Computed values

Q: What does GGA-PBEsol give for Ga3Sr2 [Cmcm]?
A: The density of states within about 0.2 eV of the Fermi energy is 0.563 states/eV per atom, the G_VRH is 27.62 GPa, the Hill-averaged Young's modulus is 67.09 GPa, the Voigt-Reuss-Hill Poisson ratio ν_VRH is 0.215, the longitudinal sound velocity v_l (polycrystalline) is 4.014 km s⁻¹ and the transverse elastic wave velocity in the polycrystal is 2.420 km s⁻¹.

Q: What does HISS+SOC give for BiLu3O3 [C2/m]?
A: The calculated largest eigenvalue gap in the neighborhood of the Fermi level is 0.624 eV and the calculated electronic gap between occupied and empty levels is 0.624 eV.

Task: estimate the GGA-PBEsol result for substitutional tantalum on the germanium site (TaGe) in kesterite ZnCu2GeS4 (1 in 4).
Answer: ΔE_sub -0.19 eV

Task: estimate the r2SCAN meta-GGA result for Sn2GeSi4C3 [Cm].
Answer: mean nearest-neighbor distance d_NN(Sn) 2.482 Å and mean nearest-neighbor distance d_NN(Ge) 1.998 Å

Task: estimate the HSE06 hybrid DFT result for substitutional gallium on the tin site (GaSn) in SnCd3Se4 [I-42m] (1 in 4).
Answer: calculated largest eigenvalue gap in the neighborhood of the Fermi level 0.455 eV and calculated electronic gap between occupied and empty levels 0.000 eV

When ZnTe (sphalerite, F-43m) is measured, the band gap is 2.25 eV (at Γ).
Q: What does r²SCAN+rVV10+SOC give for ZnTe [P4/nmm]?
A: The calculated bandgap is 0.50 eV.

Task: estimate the GGA-PBEsol result for a neutral tellurium monovacancy (VTe) in NaRb5O2Te [P4/mmm] (36-atom cell).
Answer: net spin magnetic moment per cell 0.000 Bohr magnetons and largest local spin magnetic moment μ_spin 0.005 Bohr magnetons

Task: estimate the MACE-MPA-0 (machine-learned potential) result for a neutral rhodium monovacancy (VRh) in RhTa3 [Pm-3n] (32-atom cell, Rh-rich).
Answer: ΔE_f 4.34 eV

Task: estimate the DFT-LDA result for MoNbSi [P-62m].
Answer: density of states within about 0.2 eV of the Fermi energy 0.412 states/eV per atom

Task: estimate the r2SCAN meta-GGA result for Sb substituting for Te (site 1 of 3) in WMoSTe3 [Cm] (1 in 12) (remark: doubtful: the moment doesn't fit the electron count, so bands are partly filled on this k-mesh).
Answer: net spin magnetic moment per cell 0.566 Bohr magnetons and largest local spin magnetic moment μ_spin 0.107 Bohr magnetons

Q: What does HSE06+D3(BJ) give for Ir substituting for Ga in beta-GaSe [P63/mmc] (1 in 16) (remark: doubtful)?
A: The net spin magnetic moment per cell is 0.500 Bohr magnetons and the largest local spin magnetic moment μ_spin is 0.235 Bohr magnetons.

Experiment gives Ga2O3 (R-3c) a band gap of 5.1 eV (α, corundum).
Task: estimate the rMS-RPBEl result for α-Ga2O3 [R-3c].
Answer: calculated bandgap 3.01 eV

Task: estimate the DFT-LDA result for the (100) surface of ZrCuGeAs [P4/nmm] (7.4 Å film).
Answer: workfunction 4.77 eV

Q: What does r2SCAN meta-GGA give for the (11-20) facet of ZnHgBe2Te4 [P3m1] (4.2 Å film)?
A: The surface energy σ is 0.15 J m⁻².

Task: estimate the GGA-PBEsol result for substitutional silicon on the aluminum site (SiAl) (next to 6 Al, 4 Cu and 4 Rh) in Al3Cu2Rh [P4/mmm] (1 in 12).
Answer: density of states within about 0.4 eV of the Fermi energy 0.334 states/eV per atom

Q: What does optB88-vdW give for the (001) facet of SnGe3 [Cmcm] (8.3 Å film, hydrogen-capped)?
A: The CBM depth below vacuum is 4.15 eV.

Q: What does HSE03 give for the (010) facet of Ga3InN2As2 [Cm] (9.0 Å film)?
A: The ionization potential (IP) is 4.72 eV.

Task: estimate the HSE06 hybrid DFT result for a (001) film of Ni3Bi2Te2 (about 12 Å thick (on the ordered crystal's own axes), with P for the outermost Bi).
Answer: calculated bandgap 0.00 eV

Task: estimate the PBEsol+DMFT result for substitutional rhodium on the magnesium site (RhMg) in zinc-blende MgSe (3.7% Rh).
Answer: largest long-lived d-shell local moment in the paramagnetic state 2.371 Bohr magnetons and maximum short-time (τ = 0) d-shell moment 2.470 Bohr magnetons

Task: estimate the PET-OMat-S (machine-learned potential) result for Ce2Br5 [P21/m] (remark: doubtful: it relaxed to a cell whose proportions differ from the given one's by over 8%).
Answer: heat of formation -1.96 eV atom⁻¹

Task: estimate the MEAM (force field) result for Al5Ni [P-3m1].
Answer: frequency of the lowest Γ-point optical mode (negative values denote imaginary frequencies) 76.52 cm-1

Task: estimate the r2SCAN meta-GGA result for substitutional potassium on the strontium site (KSr) in double perovskite MoCaSr2O6 (1 in 8).
Answer: a-axis length 5.796 Å, unit cell dimension b 5.871 Å, cell parameter along the c axis 9.990 Å, average distance from the dopant site to its 8 nearest neighbors 2.864 Å and relative variation of the volume per atom 0.823 %

Q: What does MS0 give for GaZnPdRu [F-43m]?
A: The density of states within about 0.2 eV of the Fermi energy is 0.309 states/eV per atom and the average v_F is 7.128 10⁵ m/s.

Q: What does r2SCAN meta-GGA give for the (100) facet of Cu2P [P4/nmm] (10.9 Å film)?
A: The surface energy σ is 0.84 J m⁻².

Task: estimate the GGA-PBEsol result for ZrCu2As2 [P-3m1].
Answer: volume 16.8 Å3/atom

Q: What does TASK give for Sc2C3N6 [R32]?
A: The conduction-band effective mass is 0.99 mₑ.

Q: What does DFT-LDA give for Pd3Nb [P63/mmc]?
A: The density of states within about 0.4 eV of the Fermi energy is 0.545 states/eV per atom.

Q: What does GGA-PBEsol give for Sn2PbGe2STe4 [P1] (remark: doubtful)?
A: The direction-averaged hole mass m_h (harmonic mean) is 0.195 mₑ.

Q: What does OFR2 give for a neutral rhodium monovacancy (VRh) in Cu2RhSc [P4/mmm] (32-atom cell)?
A: The density of states within about 0.4 eV of the Fermi energy is 0.348 states/eV per atom.

Task: estimate the B1WC result for neutral nitrogen in an interstitial position (N_i) in CaSrSi [P31m] (27-atom cell).
Answer: net spin magnetic moment per cell 1 Bohr magnetons and largest local spin magnetic moment μ_spin 0.020 Bohr magnetons

Task: estimate the r²SCAN+rVV10 result for Hf3S5Se [Cm].
Answer: direction-averaged hole mass m_h (harmonic mean) 0.349 mₑ

Task: estimate the HISS result for a neutral Y vacancy (6-fold site) in Y8GeAs3Te3 [R-3m] (30-atom cell).
Answer: density of states within about 0.4 eV of the Fermi energy 0.279 states/eV per atom